{"compound": "MnSiO3", "space_group": "No. 148", "system": "(0001) biaxial strain, ε = -0.8%", "method": "rigid-ion Morse (force field)", "lowest optical phonon at the zone centre (negative if imaginary) [cm⁻¹]": 167.6}